First-principles data

[revPBE] ReSSe, ultrathin sheet: density of states within about 0.2 eV of the Fermi energy = 0.855 states/eV per atom
[PBE] MnCoNi2 [No. 47]: density of states within about 0.2 eV of the Fermi energy = 0.918 states/eV per atom, average v_F = 2.674 10⁵ m/s, near-E_F spin polarization = -24.52 %, maximum local spin moment = 3.190 Bohr magnetons
[r2SCAN] SnGe [No. 119]: density of states within about 0.2 eV of the Fermi energy = 0.401 states/eV per atom, average v_F = 13.07 10⁵ m/s
[TPSS] IrRhCo2 [No. 8], -2% [010] uniaxial strain: density of states within about 0.2 eV of the Fermi energy = 1.417 states/eV per atom, average v_F = 3.015 10⁵ m/s, near-E_F spin polarization = -0.56 %, maximum local spin moment = 1.310 Bohr magnetons
[PBEsol] Co3Ag [No. 187]: density of states within about 0.2 eV of the Fermi energy = 0.981 states/eV per atom, average v_F = 2.845 10⁵ m/s, near-E_F spin polarization = -66.05 %, maximum local spin moment = 1.679 Bohr magnetons
[PBE] Ta2V3CN4 [No. 156]: density of states within about 0.2 eV of the Fermi energy = 0.376 states/eV per atom
[r²SCAN+rVV10] VSeTe [No. 187]: density of states within about 0.2 eV of the Fermi energy = 0.312 states/eV per atom, near-E_F spin polarization = 0.76 %, maximum local spin moment = 1.227 Bohr magnetons
[PBE] MgCu2HfO4 [No. 187], cell parameters taken from MgCu2TiO4 (remark: doubtful): density of states within about 0.2 eV of the Fermi energy = 0.502 states/eV per atom
[PBE] face-centered cubic Nb: density of states within about 0.2 eV of the Fermi energy = 1.532 states/eV per atom, average v_F = 4.894 10⁵ m/s
[optB88-vdW] YSc3Sb4 [No. 166]: density of states within about 0.2 eV of the Fermi energy = 0.164 states/eV per atom
[WC] TiTa3NbC5 [No. 44]: density of states within about 0.2 eV of the Fermi energy = 0.311 states/eV per atom
[LDA (VWN)] MoPtSe4 [No. 187], 1.5 GPa: density of states within about 0.2 eV of the Fermi energy = 0.542 states/eV per atom
[WC] B2 ScAg [Pm-3m]: density of states within about 0.2 eV of the Fermi energy = 0.831 states/eV per atom, average v_F = 4.469 10⁵ m/s
[PBE] Ti3VSi4 [No. 6], 5 GPa: density of states within about 0.2 eV of the Fermi energy = 0.534 states/eV per atom
[PBE] Hf2Nb3N5 [No. 166]: density of states within about 0.2 eV of the Fermi energy = 0.402 states/eV per atom
[SCAN] ZrTiSi2 [No. 26]: density of states within about 0.2 eV of the Fermi energy = 0.263 states/eV per atom
[RPBE+D3] LaAlGe [No. 109], +0.75% [110] uniaxial strain: density of states within about 0.2 eV of the Fermi energy = 0.244 states/eV per atom
[TPSS] W3TaSi5 [No. 8]: density of states within about 0.2 eV of the Fermi energy = 0.376 states/eV per atom
[rev-vdW-DF2] GeSc2S2Te2 [No. 160], cell parameters taken from GeAs2S2Te2: density of states within about 0.2 eV of the Fermi energy = 0.669 states/eV per atom
[r2SCAN] WMo5 [No. 123], -2.4% [001] uniaxial strain: density of states within about 0.2 eV of the Fermi energy = 0.499 states/eV per atom
[PBEsol] Ba2NbSnO6 [No. 123], 10 GPa: density of states within about 0.2 eV of the Fermi energy = 0.301 states/eV per atom
[LDA] In2PSb [Cm], -1.5% biaxial strain in the (001) plane, other dimensions held: density of states within about 0.2 eV of the Fermi energy = 0.399 states/eV per atom, E_strain = 5.214 meV atom⁻¹, half-trace of the in-plane stress tensor (compression negative) = -2.505 GPa
[MS2] Ti4ZnSnN2 [No. 187]: density of states within about 0.2 eV of the Fermi energy = 0.517 states/eV per atom
[WC] Ni2SeO [P4/mmm], at 2.5 GPa: density of states within about 0.2 eV of the Fermi energy = 0.875 states/eV per atom, average v_F = 4.477 10⁵ m/s, near-E_F spin polarization = -7.51 %, maximum local spin moment = 0.538 Bohr magnetons
[WC] PbZnSTe [No. 123], 1.5 GPa: density of states within about 0.2 eV of the Fermi energy = 0.355 states/eV per atom, average v_F = 5.532 10⁵ m/s
[r2SCAN] Pt2Ni2GeSi3 [No. 99], (001) biaxial strain, ε = -1%: density of states within about 0.2 eV of the Fermi energy = 0.267 states/eV per atom
[PBEsol] ZnZrH6 [R-3m], at 5 GPa (remark: doubtful): density of states within about 0.2 eV of the Fermi energy = 0.079 states/eV per atom
[LDA] MgAuF3 [No. 221], cell parameters taken from MgHgF3: density of states within about 0.2 eV of the Fermi energy = 0.784 states/eV per atom
[PBE] Au3In2 [P-3m1], +2% biaxial strain in the (0001) plane: density of states within about 0.2 eV of the Fermi energy = 0.297 states/eV per atom, E_strain = 7.578 meV atom⁻¹, half-trace of the in-plane stress tensor (compression negative) = 2.668 GPa
[vdW-DF-C09] Ag3Cu3Sn2 [No. 6], +1.5% biaxial strain in (001), no Poisson relaxation: density of states within about 0.2 eV of the Fermi energy = 0.244 states/eV per atom
[r²SCAN+D3(BJ)] NaGaSSe, ultrathin sheet: density of states within about 0.2 eV of the Fermi energy = 1.140 states/eV per atom
[r2SCAN] CsCl-type ZrCu: density of states within about 0.2 eV of the Fermi energy = 1.393 states/eV per atom, average v_F = 2.897 10⁵ m/s